Computed values

Calculations on a BiNb6Sn(211) slab in Pm-3, cubic with PBEsol yield an E_surf of 2.0 J/m2.

With r2SCAN+rVV10, we obtain for Ac2Se3SnTe4 in P21/m, monoclinic a mass per unit volume of 7.12 g/cm3, a decomposition energy ΔEd (compound minus competing phases) of 10 meV/atom, an E_coh of 4.19 eV/atom and a density of states at the Fermi energy of 0.17 per eV per atom.

With r2SCAN, we obtain for TiAs2 in I4/mcm a magnetic moment of 0.0 Bohr magnetons per atom.

With r2SCAN+rVV10, we obtain for ClFGe in P212121, orthorhombic an ω_max(Γ) without LO-TO splitting of 454 cm-1, a Raman shift of the strongest line from 120 to 400 cm⁻¹ of 277 cm-1, a Raman scattering efficiency of the strongest peak in the 120–400 cm⁻¹ range of 459.5 10⁻⁹ per cm and steradian, a differential Raman cross-section per unit volume summed over all non-LO lines between 120 and 400 cm⁻¹ of 835.0 10⁻⁹ per cm and steradian and a fraction of the full spectrum's integrated Raman intensity due to the strongest line from 120 to 400 cm⁻¹ of 30 %.